formula & symmetry & functional & mean distance from Al to its 4 nearest neighbours [Å] \\
\hline
Al5InP2As3Sb & Pmm2 & r2SCAN & 2.479 \\
Ga3AlIn2Sb3As3 & P1 & PBEsol & 2.570 \\